Relaxed structures from a DFT study of the aqueous cleavage of the B-O bond of B(OH)2-OSi(OH)3 (a cluster model of borosilicate glass) by HF2⁻; 4 further explicit waters

They can include metastable forms and fragments. Learned potentials proposed many of the starting structures.

The reactants' complex (1 B, 2 F, 14 H, 10 O and 1 Si atoms, charge -1, singlet), relaxed in B3LYP-D4 in a continuum of water:
28
pbc="F F F"
O 2.562 0.163 -1.213
Si 1.368 -0.399 -0.263
O 2.068 -1.474 0.728
O 0.19 -1.042 -1.21
O 0.666 0.776 0.637
B 0.009 1.977 0.565
O -1.174 2.185 1.202
O 0.588 3.006 -0.154
F -0.9 -1.022 3.786
F -2.22 0.008 2.203
O 0.524 -2.858 2.408
O -2.11 -1.537 0.033
O 1.609 2.212 -2.701
O -0.44 0.495 -3.444
H 2.325 0.917 -1.817
H 1.491 -1.996 1.353
H -0.68 -1.249 -0.759
H -0.249 -0.007 -4.251
H 0.058 3.818 -0.139
H -1.55 1.366 1.618
H -0.126 -3.383 1.916
H -0.011 -2.219 2.933
H -2.148 -2.453 0.347
H -2.172 -0.982 0.85
H 1.233 2.665 -1.92
H 0.854 1.699 -3.075
H -1.512 -0.537 3.07
H -0.252 -0.129 -2.704

The products' complex (1 B, 2 F, 14 H, 10 O and 1 Si atoms, charge -1, singlet), relaxed in B3LYP-D4 in a continuum of water:
28
pbc="F F F"
O 1.217 1.454 -0.789
Si -0.055 1.987 0.103
O 0.485 3.184 1.082
O -1.205 2.689 -0.818
O -0.723 0.75 0.938
B -2.036 -1.971 -0.809
O -1.341 -1.359 -1.801
O -1.565 -2.575 0.301
F -3.388 -1.986 -0.969
F 0.943 -0.374 2.545
O 1.039 -2.346 0.958
O -2.159 1.114 -2.801
O 1.285 -1.19 -1.427
O 2.031 1.951 2.976
H 1.256 0.502 -1.049
H 1.076 2.865 1.812
H -1.565 2.151 -1.57
H -0.35 -1.336 -1.696
H -0.589 -2.516 0.48
H -0.116 0.27 1.575
H 1.503 -3.108 1.334
H 1.068 -1.608 1.645
H -1.695 1.259 -3.64
H -1.896 0.209 -2.517
H 1.377 -1.698 -0.578
H 1.919 -1.566 -2.056
H 1.654 1.03 2.885
H 1.832 2.219 3.886

An intermediate (1 B, 2 F, 14 H, 10 O and 1 Si atoms, charge -1, singlet), relaxed in B3LYP-D4 in a continuum of water:
28
pbc="F F F"
O 1.132 1.786 1.79
Si -0.323 1.073 1.585
O -0.804 0.501 3.038
O -1.354 2.245 1.053
O -0.201 -0.133 0.504
B -1.208 -0.812 -0.306
O -0.867 -0.722 -1.746
O -1.294 -2.194 0.118
F -2.485 -0.144 -0.127
F 0.927 -2.047 -2.53
O 2.246 1.875 -0.727
O 2.309 -0.831 -0.446
O -0.061 1.823 -2.279
O -1.532 -2.104 2.844
H 1.619 1.974 0.951
H -1.058 -0.461 3.053
H -2.164 1.908 0.638
H -0.621 0.209 -1.988
H -1.963 -2.686 -0.379
H 0.092 -1.461 -2.166
H 2.457 0.906 -0.738
H 3.056 2.336 -0.991
H 1.448 -0.667 0.003
H 2.04 -1.315 -1.253
H 0.163 1.978 -3.209
H 0.79 1.914 -1.79
H -0.889 -2.716 3.233
H -1.455 -2.235 1.864
